Q: What does ωB97X-D3(BJ) give for the transition state of the gas-phase protolysis WH2Cp2 + CH3CH2OH → WH2(CH3CH2O)Cp + CpH (singlet path)?
A: The W-C distance (breaking bond) is 2.14 Å, the bond order (Mayer) of the W–C bond undergoing cleavage is 2.17, the H-O distance (breaking bond) is 1.24 Å, the bond order (Mayer) of the H–O bond undergoing cleavage is 0.39, the W-O distance (forming bond) is 2.10 Å and the MBO(W···O) for the bond being formed is 0.58.